Calculated properties

| Crystal | Symmetry | Functional | Result |
|---|---|---|---|
| Ac5Ru2O12 | C2/m | DFT (r2SCAN) | electron DOS mass m$_{de}$ 15 m₀; effective density of states in the conduction band at 300 K 1.4e+21 per cm³; E(next same-spin CB) − E(lowest CB) 0.08 eV; effective mass of a hole (m*$_{h}$) 2.9 m₀; hole density-of-states effective mass 8.0 m₀; effective density of states for holes at T = 300 K 5.7e+20 per cm³ |
| pyrochlore lutetium titanate | - | DFT (r2SCAN) | electron DOS mass m$_{de}$ 1.3 m₀; effective density of states in the conduction band at 300 K 3.5e+19 per cm³; gap to the next-higher conduction band 0.10 eV; effective mass of a hole (m*$_{h}$) 1.4 m₀; hole density-of-states effective mass 4.8 m₀; effective density of states for holes at T = 300 K 2.7e+20 per cm³ |
| CsGeLaSe$_{4}$ | P2$_{1}$ | r²SCAN+rVV10 | electron DOS mass m$_{de}$ 1.1 m₀; effective density of states in the conduction band at 300 K 2.9e+19 per cm³; gap to the next-higher conduction band 0.25 eV; effective mass of a hole (m*$_{h}$) 0.72 m₀; hole density-of-states effective mass 1.7 m₀; effective density of states for holes at T = 300 K 5.6e+19 per cm³ |
| SnF$_{2}$ (stannous fluoride) | P4$_{2}$/mnm | DFT (r2SCAN) | electron DOS mass m$_{de}$ 2.4 m₀; effective density of states in the conduction band at 300 K 9.1e+19 per cm³; gap to the next-higher conduction band 0.00 eV; effective mass of a hole (m*$_{h}$) 1.3 m₀; hole density-of-states effective mass 2.2 m₀; effective density of states for holes at T = 300 K 8.1e+19 per cm³ |